DFT results

bare TiN(100), reaction 2 PC4H10O3* → PC4H10O2* + PC4H9O3* + HO* at a full inhibitor layer of butylphosphonic acid (bound by BuPO3H2 → PC4H10O3* + ½ H2; 5.6 per nm²), 1.78 nm² cell; r2SCAN+rVV10 (remark: this method missed its lab check on layers' densities and losses); activation energy barrier 2.75 eV
product state of Ru(chd)(CO)3 → Ru(chd)(CO)2* + CO on amorphous HfO2 with 6.7 OH per nm², reaction Ru(chd)(CO)2* + H2 → Ru(chd)(CO)2(H2) (which leaves the surface), cell footprint 1.19 nm²; HSE06-D3(BJ)//r2SCAN+rVV10 (remark: not checked against measurements; one patch of a glass that a learned potential made); barrier height measured from the adsorbed state 0.51 eV; transition-state energy relative to the separated reactants 0.39 eV; energy of the adsorbed products relative to the separated reactants -0.16 eV; ΔEr for non-interacting reactants going to non-interacting products 0.94 eV; gaseous product desorption energy 1.11 eV